Calculated properties

Within r2SCAN, interfacial As_Si in the graded model of SiO2 on Si(110) (0.8 x 10^14 cm^-2) (remark: another sort of site lies lower; a nearly equal site gives another shift; includes band bending; an idealized interface; this method failed its lab check) is found to have an electron potential energy step due to the dopant, SiO2 side minus Si side of -0.42 eV.

Within HSE06, lanthanum impurity on the Si site at an abrupt Si(110)/SiO2 interface (1.59 x 10^14 cm^-2) (remark: includes band bending; an idealized interface; this method failed its lab check) is found to have an electron potential energy step due to the dopant, SiO2 side minus Si side of -0.70 eV.

interfacial B_Si in the graded model of SiO2 on Si(110) (0.8 x 10^14 cm^-2) was studied in r2SCAN (remark: a nearly equal site gives another shift; includes band bending; an idealized interface; this method failed its lab check), where its electron potential energy step due to the dopant, SiO2 side minus Si side equals 0.34 eV.

Within HSE06, phosphorus impurity on the Si site at an abrupt Si(111)/SiO2 interface (1.95 x 10^14 cm^-2) (remark: includes band bending; an idealized interface; this method failed its lab check) is found to have an electron potential energy step due to the dopant, SiO2 side minus Si side of -0.68 eV.

Within HSE06, Al in place of Si at the interface of SiO2 on Si(001), model with a dimer (1.69×10¹⁴ per cm²) (remark: includes band bending; an idealized interface; this method failed its lab check) is found to have an electron potential energy step due to the dopant, SiO2 side minus Si side of 0.71 eV.